{"compound": "orthorhombic SrBr2·H2O", "space_group": "Pnma, orthorhombic", "system": "mobile electrons", "method": "r²SCAN+SOC", "thermoelectric power at 900 K and a carrier density of 1e+18 cm⁻³ [μV/K]": -498, "thermoelectric power at 900 K and a carrier density of 1e+19 cm⁻³ [μV/K]": -303, "thermoelectric power at 900 K and a carrier density of 1e+20 cm⁻³ [μV/K]": -136}
{"compound": "YAgTe2", "space_group": "P-421m", "system": "electrons", "method": "HSE06+SOC", "thermoelectric power at 900 K and a carrier density of 1e+18 cm⁻³ [μV/K]": -674, "thermoelectric power at 900 K and a carrier density of 1e+19 cm⁻³ [μV/K]": -477, "thermoelectric power at 900 K and a carrier density of 1e+20 cm⁻³ [μV/K]": -287, "thermoelectric power at 900 K and a carrier density of 1e+21 cm⁻³ [μV/K]": -135}
{"compound": "monoclinic C4H14Li2O12P4", "space_group": "C2/c, monoclinic", "system": "mobile electrons", "method": "HSE06+SOC", "thermoelectric power at 900 K and a carrier density of 1e+18 cm⁻³ [μV/K]": -594, "thermoelectric power at 900 K and a carrier density of 1e+19 cm⁻³ [μV/K]": -397, "thermoelectric power at 900 K and a carrier density of 1e+20 cm⁻³ [μV/K]": -207, "thermoelectric power at 900 K and a carrier density of 1e+21 cm⁻³ [μV/K]": -53}
{"compound": "Cs2Hg3Ge2S8", "space_group": "P-1", "system": "holes", "method": "r²SCAN+SOC", "thermoelectric power at 900 K and a carrier density of 1e+18 cm⁻³ [μV/K]": 759, "thermoelectric power at 900 K and a carrier density of 1e+19 cm⁻³ [μV/K]": 560, "thermoelectric power at 900 K and a carrier density of 1e+20 cm⁻³ [μV/K]": 362, "thermoelectric power at 900 K and a carrier density of 1e+21 cm⁻³ [μV/K]": 167}
{"compound": "orthorhombic Cs2SnAs2", "space_group": "Ibam, orthorhombic", "system": "positive charge carriers (holes)", "method": "HSE06+SOC", "thermoelectric power at 900 K and a carrier density of 1e+18 cm⁻³ [μV/K]": 694, "thermoelectric power at 900 K and a carrier density of 1e+19 cm⁻³ [μV/K]": 496, "thermoelectric power at 900 K and a carrier density of 1e+20 cm⁻³ [μV/K]": 303, "thermoelectric power at 900 K and a carrier density of 1e+21 cm⁻³ [μV/K]": 138}
{"compound": "tetragonal ordered BeSe0.5S0.5", "space_group": "I-42d, tetragonal", "system": "mobile electrons", "method": "r²SCAN+SOC", "thermoelectric power at 900 K and a carrier density of 1e+18 cm⁻³ [μV/K]": -612, "thermoelectric power at 900 K and a carrier density of 1e+19 cm⁻³ [μV/K]": -414, "thermoelectric power at 900 K and a carrier density of 1e+20 cm⁻³ [μV/K]": -223, "thermoelectric power at 900 K and a carrier density of 1e+21 cm⁻³ [μV/K]": -73}
{"compound": "Ca3ZnO4", "space_group": "Pmn21", "system": "holes", "method": "HSE06+SOC", "thermoelectric power at 900 K and a carrier density of 1e+18 cm⁻³ [μV/K]": 803, "thermoelectric power at 900 K and a carrier density of 1e+19 cm⁻³ [μV/K]": 604, "thermoelectric power at 900 K and a carrier density of 1e+20 cm⁻³ [μV/K]": 405, "thermoelectric power at 900 K and a carrier density of 1e+21 cm⁻³ [μV/K]": 202}
{"compound": "tetragonal FeAl3", "space_group": "P42/mnm, tetragonal", "system": "positive charge carriers (holes)", "method": "r²SCAN+SOC", "remark": "The undoped crystal's own electrons and holes change the coefficient by 10 μV/K or more up to 10¹⁸ per cm³ at 300 K, up to 10¹⁹ at 600 K and up to 10²⁰ at 900 K, and the second set's often at heavier doping and lower temperature too. Those values hang on the gap, and on giving electrons and holes the same relaxation time. HSE06 gives these bands a gap of 0.65 eV", "thermoelectric power at 900 K and a carrier density of 1e+18 cm⁻³ [μV/K]": 89, "thermoelectric power at 900 K and a carrier density of 1e+19 cm⁻³ [μV/K]": 107, "thermoelectric power at 900 K and a carrier density of 1e+20 cm⁻³ [μV/K]": 187, "thermoelectric power at 900 K and a carrier density of 1e+21 cm⁻³ [μV/K]": 97}